Simulation summary

amorphous gallium-zinc oxide (1:2 Ga:Zn), Ga atom (neighbours O at 1.82, 1.88 and 1.88 Å; nearest metal Zn at 2.74 Å; 1.73 Å from the defect) with the most spin in its sphere at an O vacancy holding one H (charge 0; as H on metal; the missing O was bonded to 1 Ga and 2 Zn; nearest metals Zn at 1.2 Å, Ga at 1.7 Å, Zn at 2.5 Å, Zn at 3.3 Å and Ga at 3.4 Å)
functional: HSE06 on r2SCAN geometries
remark: not checked against measurements; a learned potential made the glass; it may ionize in a larger cell; this method's Ga and In couplings were 30 to 70% too small in two measured radicals; the isotropic part lacks core polarization; this form is never the stable one in HSE06
isotropic hyperfine coupling a_iso of gallium-69: 1894 MHz
smallest-magnitude ⁶⁹Ga A-tensor principal value: 1829 MHz
⁶⁹Ga hyperfine coupling A_yy (intermediate-magnitude principal value): 1833 MHz
principal ⁶⁹Ga hyperfine coupling constant of largest magnitude: 2020 MHz